DFT results

According to PBEsol, a tin atom occupying a germanium lattice site in Ba4Zn3Ge (Pmm2, No. 25) (1/4 substitution) has a substitution energy of -0.15 eV.

According to BEEF-vdW, an iridium atom occupying a niobium lattice site in a sheet of PdNb2Te6 (1/6 substitution) (remark: doubtful: it includes the strain energy of another functional's geometry) has a substitution energy of 1.61 eV.

At the PET-OMAD-S (machine-learned potential) level, a cadmium atom occupying a silver lattice site in Au3Ag2Bi3 (P6_3/mcm, No. 193) (1/8 substitution) shows a substitution energy of -0.34 eV.

According to LDA, a strontium atom occupying a barium lattice site in BaYAgTe3 (Cmcm, No. 63) (1/6 substitution) (remark: doubtful: it includes the strain energy of another functional's geometry) has a substitution energy of 0.34 eV.

According to r²SCAN, an antimony atom occupying a bismuth lattice site (next to 4 Bi and 4 La) in LaGaBi2 (P6/mmm, No. 191) (1/24 substitution) has a substitution energy of -0.17 eV.

According to MACE-MPA-0 (machine-learned potential), a vanadium atom occupying a manganese lattice site in MoMnFeAl (P4mm, No. 99) (1/8 substitution) has a substitution energy of 0.26 eV.

At the PET-OMat-S (machine-learned potential) level, a strontium atom occupying a barium lattice site in BaIn4Ga3 (P4/mmm, No. 123) (1/4 substitution) shows a substitution energy of 0.39 eV.

According to PBEsol, a selenium atom occupying a boron lattice site (site 4 of 4) in W3CrB4 (P1, No. 1) (1/16 substitution) has a substitution energy of 4.67 eV.

At the PBEsol level, Pt substituting for Al in TiCu2Al (Fm-3m) (1 in 8) shows a substitution energy of -0.43 eV.

According to LDA, a tin atom occupying an indium lattice site (site 1 of 5) in In5GaAs4Sb2 (Pmm2, No. 25) (1/10 substitution) (remark: doubtful: it includes the strain energy of another functional's geometry) has a substitution energy of 0.72 eV.

At the r²SCAN level, a silicon atom occupying a gallium lattice site in GaAlTe2 (P-6m2, No. 187) (1/8 substitution) (remark: doubtful: it includes the strain energy of another functional's geometry) shows a substitution energy of 1.87 eV.

At the LDA level, Ba substituting for La in LaPd5P (P4/mmm) (1 in 4) (remark: doubtful: it includes the strain energy of another functional's geometry) shows a substitution energy of 2.06 eV.

According to r²SCAN, a lead atom occupying an indium lattice site in Hf2Au2In (P4_2/mnm, No. 136) (1/8 substitution) has a substitution energy of 0.89 eV.

At the PET-OMat-S (machine-learned potential) level, a silicon atom occupying a gallium lattice site in TlSe-type InGaTe2 (1/8 substitution) shows a substitution energy of 0.88 eV.

At the HSE06 level, a hydrogen atom occupying an oxygen lattice site (site 2 of 2) in a sheet of molybdenum dichloride dioxide (MoO2Cl2) (1/8 substitution) shows a substitution energy of 3.04 eV.

According to HSE06+D3(BJ), a germanium atom occupying a bismuth lattice site in Sr3Bi2Se6 (R-3m, No. 166) (1/6 substitution) (remark: doubtful: it includes the strain energy of another functional's geometry) has a substitution energy of 1.26 eV.

According to PET-MAD-S 1.6 (machine-learned potential), Ga substituting for Ge in IrGe2 (Fm-3m) (1 in 16) has a substitution energy of -0.33 eV.

At the BEEF-vdW level, a magnesium atom occupying a nickel lattice site in nickel nitride (Ni3N) (P6_322, No. 182) (1/18 substitution) (remark: doubtful: it includes the strain energy of another functional's geometry) shows a substitution energy of -0.71 eV.

At the MACE-MPA-0 (machine-learned potential) level, Bi substituting for Sc in Sc4C3 (I-43d) (1 in 16) shows a substitution energy of 3.38 eV.

According to PET-OMat-S (machine-learned potential), a manganese atom occupying a platinum lattice site in HfPtSi (Pnma, No. 62) (1/8 substitution) has a substitution energy of 1.06 eV.

According to r2SCAN+rVV10, an indium atom occupying a hafnium lattice site in HfSnSe4 (P-3m1, No. 164) (1/4 substitution) (remark: doubtful: it includes the strain energy of another functional's geometry) has a substitution energy of 3.92 eV.

At the r2SCAN+D3(BJ) level, a barium atom occupying a cesium lattice site in CsKPdH4 (I-4m2, No. 119) (1/4 substitution) shows a substitution energy of -0.78 eV.

According to LDA, a bismuth atom occupying an antimony lattice site in HfPdSb (Pnma, No. 62) (1/8 substitution) (remark: doubtful: it includes the strain energy of another functional's geometry) has a substitution energy of 1.02 eV.

At the r²SCAN level, a zirconium atom occupying a calcium lattice site (next to 8 In, 3 Pt and 2 Sn) in Ca2Pt2In3Sn (Cm, No. 8) (1/8 substitution) shows a substitution energy of 1.10 eV.